DFT results

transition-state theory on RPBE//r2SCAN+rVV10 gives the reaction Si3H8(g) → Si2H5* + SiH3* (dissociative adsorption) at two neighbouring rebonded atoms at a step's foot (bare Si and bare Si) on stepped silicon (001)-(2×1) surface, rebonded SB edge structure, all other surface sites capped by H (slab model with a 4.73 nm² lateral cell) (remark: r2SCAN+rVV10 missed its lab check on barriers; a barrierless path may exist) a log10 r (r in s⁻¹ per free site), from the gas phase at 1 Torr and 400 °C of -3.3, a log10 r (r in s⁻¹ per free site), from the gas phase at 1 Torr and 600 °C of -2.3, a log10 r (r in s⁻¹ per free site), from the gas phase at 1 Torr and 800 °C of -1.6 and a log10 r (r in s⁻¹ per free site), from the gas phase at 1 Torr and 1000 °C of -1.1. transition-state theory on ωB97M-V//r2SCAN+rVV10 with a CCSD(T) cluster correction gives the ligand transfer O* + PCl3 → O-PCl2* + Cl*, which hands Cl to a top Si atom (originally bonded to 4 O) on amorphous SiO2 with 1.4 free OH per nm² (1.45 nm² cell) (remark: not checked against measurements; one patch of a glass that a learned potential made; the site is in a strained three-membered ring; the surface is metastable, as it has a lower form) a log10 r (r in s⁻¹ per free site) from the gas phase at 1 Torr, 150 °C of -14.4, a log10 r (r in s⁻¹ per free site) from the gas phase at 1 Torr, 250 °C of -11.5, a log10 r (r in s⁻¹ per free site) from the gas phase at 1 Torr, 350 °C of -9.6, a log10(k/s⁻¹) from the adsorbed state at 150 °C of -8.6, a log10(k/s⁻¹) from the adsorbed state at 250 °C of -4.7 and a log10(k/s⁻¹) from the adsorbed state at 350 °C of -2.1.